Computed values

| Formula | Space group | System | Theory | Remark | Result |
|---|---|---|---|---|---|
| double perovskite barium holmium niobate | - | negative charge carriers (e⁻) | HSE06 hybrid DFT | - | S at carrier concentration 1e+18 cm⁻³ and T = 300 K -658 uV/K; S at carrier concentration 1e+19 cm⁻³ and T = 300 K -460 uV/K; S at carrier concentration 1e+20 cm⁻³ and T = 300 K -265 uV/K; S at carrier concentration 1e+21 cm⁻³ and T = 300 K -88 uV/K |
| silicon(IV) oxide (SiO$_{2}$) | P2$_{1}$/c | negative charge carriers (e⁻) | HSE06+SOC | - | S at carrier concentration 1e+18 cm⁻³ and T = 300 K -413 uV/K; S at carrier concentration 1e+19 cm⁻³ and T = 300 K -221 uV/K; S at carrier concentration 1e+20 cm⁻³ and T = 300 K -72 uV/K |
| Sr2OTe | P4/nmm | holes | r²SCAN+SOC | - | S at carrier concentration 1e+18 cm⁻³ and T = 300 K 524 uV/K; S at carrier concentration 1e+19 cm⁻³ and T = 300 K 331 uV/K; S at carrier concentration 1e+20 cm⁻³ and T = 300 K 166 uV/K; S at carrier concentration 1e+21 cm⁻³ and T = 300 K 48 uV/K |
| Ag$_{2}$HgSiTe$_{3}$Se | Cm | hole carriers | r²SCAN+SOC | The undoped crystal's own electrons and holes change the coefficient by 10 μV/K or more up to 10¹⁸ per cm³ at 600 K and up to 10¹⁹ at 900 K, and the second set's often at heavier doping and lower temperature too. Those values, of which some even have their sign reversed, hang on the gap, and on giving electrons and holes the same relaxation time. r2SCAN usually makes a gap too narrow. HSE06 gives these bands a gap of 0.83 eV | S at carrier concentration 1e+18 cm⁻³ and T = 300 K 364 uV/K; S at carrier concentration 1e+19 cm⁻³ and T = 300 K 187 uV/K; S at carrier concentration 1e+20 cm⁻³ and T = 300 K 86 uV/K; S at carrier concentration 1e+21 cm⁻³ and T = 300 K 44 uV/K |
| ordered Ga$_{0.5}$Al$_{0.5}$P | P$\bar{4}$m2 | negative charge carriers (e⁻) | r²SCAN+SOC | - | S at carrier concentration 1e+18 cm⁻³ and T = 300 K -512 uV/K; S at carrier concentration 1e+19 cm⁻³ and T = 300 K -318 uV/K; S at carrier concentration 1e+20 cm⁻³ and T = 300 K -146 uV/K; S at carrier concentration 1e+21 cm⁻³ and T = 300 K -44 uV/K |
| CoSc$_{7}$Cl$_{12}$ | R$\bar{3}$ | negative charge carriers (e⁻) | HSE06+SOC | The electrons are so heavy that they may hop rather than move in bands, which the calculation assumes | S at carrier concentration 1e+18 cm⁻³ and T = 300 K -747 uV/K; S at carrier concentration 1e+19 cm⁻³ and T = 300 K -549 uV/K; S at carrier concentration 1e+20 cm⁻³ and T = 300 K -350 uV/K; S at carrier concentration 1e+21 cm⁻³ and T = 300 K -146 uV/K |
| Tl3BiCl6 | P42/m | holes | HSE06+SOC | - | S at carrier concentration 1e+18 cm⁻³ and T = 300 K 531 uV/K; S at carrier concentration 1e+19 cm⁻³ and T = 300 K 335 uV/K; S at carrier concentration 1e+20 cm⁻³ and T = 300 K 156 uV/K; S at carrier concentration 1e+21 cm⁻³ and T = 300 K 52 uV/K |
| Ta$_{2}$FePtSn$_{2}$ | I$\bar{4}$2d | negative charge carriers (e⁻) | HSE06+SOC | - | S at carrier concentration 1e+18 cm⁻³ and T = 300 K -483 uV/K; S at carrier concentration 1e+19 cm⁻³ and T = 300 K -289 uV/K; S at carrier concentration 1e+20 cm⁻³ and T = 300 K -122 uV/K; S at carrier concentration 1e+21 cm⁻³ and T = 300 K -45 uV/K |
| barium titanium oxide (BaTiO$_{3}$) | P2$_{1}$/m | hole carriers | r²SCAN+SOC | - | S at carrier concentration 1e+18 cm⁻³ and T = 300 K 664 uV/K; S at carrier concentration 1e+19 cm⁻³ and T = 300 K 466 uV/K; S at carrier concentration 1e+20 cm⁻³ and T = 300 K 271 uV/K; S at carrier concentration 1e+21 cm⁻³ and T = 300 K 107 uV/K |
| TmAuGe | P6$_{3}$mc | negative charge carriers (e⁻) | r²SCAN+SOC | The undoped crystal's own electrons and holes change the coefficient by 10 μV/K or more up to 10²¹ per cm³ at 300 K, up to 10²¹ at 600 K and up to 10²¹ at 900 K, and the second set's often at heavier doping and lower temperature too. Those values hang on the overlap, and on giving electrons and holes the same relaxation time. r2SCAN can close a real gap | S at carrier concentration 1e+18 cm⁻³ and T = 300 K -39 uV/K; S at carrier concentration 1e+19 cm⁻³ and T = 300 K -41 uV/K; S at carrier concentration 1e+20 cm⁻³ and T = 300 K -53 uV/K; S at carrier concentration 1e+21 cm⁻³ and T = 300 K -67 uV/K |
| MgCdO2 | Cm | holes | r²SCAN+SOC | - | S at carrier concentration 1e+18 cm⁻³ and T = 300 K 689 uV/K; S at carrier concentration 1e+19 cm⁻³ and T = 300 K 491 uV/K; S at carrier concentration 1e+20 cm⁻³ and T = 300 K 294 uV/K; S at carrier concentration 1e+21 cm⁻³ and T = 300 K 106 uV/K |
| TlDyTe$_{2}$ | R$\bar{3}$m | negative charge carriers (e⁻) | r²SCAN+SOC | The undoped crystal's own electrons and holes change the coefficient by 10 μV/K or more up to 10¹⁸ per cm³ at 600 K and up to 10¹⁹ at 900 K, and the second set's often at heavier doping and lower temperature too. Those values hang on the gap, and on giving electrons and holes the same relaxation time. r2SCAN usually makes a gap too narrow. In the DFT code and without spin-orbit coupling, HSE06 gives these bands a gap of 0.95 eV | S at carrier concentration 1e+18 cm⁻³ and T = 300 K -621 uV/K; S at carrier concentration 1e+19 cm⁻³ and T = 300 K -423 uV/K; S at carrier concentration 1e+20 cm⁻³ and T = 300 K -228 uV/K; S at carrier concentration 1e+21 cm⁻³ and T = 300 K -59 uV/K |